| compound | space group | theory | result |
|---|---|---|---|
| lanthanum osmium silicide LaOsSi3 | I4mm, tetragonal | PET-OMat-S (machine-learned potential) | average volume per atom 18.5 A^3/atom |
| Y4Si3GeO14 | Pm, monoclinic | SOGGA11 | m_e* 0.98 m_0 |
| 3R beta-CuCNS | R3m, rhombohedral | DFT-PBEsol | elastic modulus C33 235.0 GPa; elastic modulus C44 9.16 GPa; isotropic Poisson ratio (VRH) 0.360; longitudinal wave velocity of the polycrystalline aggregate 5.123 km s⁻¹; polycrystalline shear wave velocity 2.396 km s⁻¹; Θ_D (elastic) 314.5 K |
| indium zinc gallium selenide InZn3GaSe6 | R3m, rhombohedral | r²SCAN+D3(BJ) | density ρ 5.470 g/cm^3; nearest-neighbor distance averaged over all atoms 2.454 Å; lattice parameter a 3.972 Å; c-axis lattice parameter 56.95 Å; ⟨d⟩ from the In site to its 6 NNs 2.734 Å |